Relaxed structures from a DFT study of a free-standing (010) film of 6 cation layers cut from polar orthorhombic (Pca21) HfO2; polar axis c, with 2 HF taken up on each face per 26 Å² cell

They can include metastable forms, forms that only their symmetry keeps from distorting, and reference structures, such as a clean host or a free molecule. Many lattices were held, and may come from another functional. Learned potentials proposed many of the starting structures, and made any amorphous part.

A film (4 F, 4 H, 12 Hf and 24 O atoms), relaxed in r2SCAN+rVV10:
44
Lattice="5.0381 0 0 0 5.2247 0 0 0 29.7" pbc="T T F"
H 4.053 0.19 7.002
H 1.534 2.402 7.003
F 4.172 3.227 6.994
F 1.652 4.587 6.994
O 4.314 0.604 7.834
O 1.795 1.986 7.834
Hf 1.191 0.144 8.699
Hf 3.71 2.446 8.699
O 5.021 3.838 9.626
O 2.502 3.979 9.626
O 2.472 1.249 10.066
O 4.991 1.342 10.065
Hf 1.249 2.773 11
Hf 3.768 5.044 11
O 3.118 3.268 11.956
O 0.598 4.548 11.956
O 3.12 0.66 12.73
O 0.601 1.932 12.73
Hf 1.262 0.164 13.688
Hf 3.781 2.429 13.688
O 0 3.842 14.636
O 2.519 3.976 14.637
O 0 1.23 15.063
O 2.519 1.364 15.063
Hf 1.262 2.777 16.012
Hf 3.781 5.041 16.012
O 3.12 3.273 16.97
O 0.601 4.545 16.97
O 3.118 0.657 17.744
O 0.599 1.937 17.744
Hf 1.25 0.161 18.7
Hf 3.769 2.432 18.7
O 2.472 3.862 19.634
O 4.992 3.955 19.634
O 5.022 1.226 20.073
O 2.503 1.367 20.074
Hf 1.192 2.758 21.001
Hf 3.711 5.06 21.001
O 4.315 3.218 21.865
O 1.796 4.6 21.865
F 4.174 0.615 22.705
F 1.654 1.977 22.706
H 4.054 2.804 22.698
H 1.535 5.015 22.697

A film (4 F, 4 H, 12 Hf and 24 O atoms), relaxed in r2SCAN+rVV10:
44
Lattice="5.0381 0 0 0 5.2247 0 0 0 29.7" pbc="T T F"
H 4.038 0.208 6.988
H 1.519 2.42 6.987
F 4.157 3.246 6.98
F 1.638 4.607 6.979
O 4.3 0.623 7.82
O 1.781 2.005 7.82
Hf 1.176 0.163 8.684
Hf 3.695 2.465 8.685
O 5.007 3.856 9.612
O 2.488 3.997 9.612
O 2.457 1.268 10.051
O 4.976 1.36 10.051
Hf 1.235 2.791 10.985
Hf 3.754 5.062 10.985
O 3.102 3.287 11.943
O 0.583 4.565 11.943
O 3.106 0.678 12.714
O 0.587 1.949 12.714
Hf 1.25 0.181 13.673
Hf 3.769 2.447 13.673
O 5.026 3.856 14.626
O 2.507 3.996 14.626
O 5.026 1.242 15.045
O 2.506 1.386 15.046
Hf 1.247 2.792 15.999
Hf 3.766 5.061 15.999
O 3.088 3.303 16.973
O 0.568 4.549 16.974
O 3.089 0.689 17.714
O 0.57 1.939 17.714
Hf 1.248 0.174 18.688
Hf 3.767 2.454 18.688
O 5.026 3.866 19.65
O 2.507 3.987 19.65
O 5.022 1.257 20.052
O 2.503 1.372 20.052
Hf 1.255 2.77 21.009
Hf 3.774 5.083 21.009
O 3.133 3.268 21.908
O 0.614 4.586 21.907
F 3.252 0.677 22.679
F 0.732 1.952 22.68
H 3.413 2.829 22.721
H 0.893 5.024 22.721
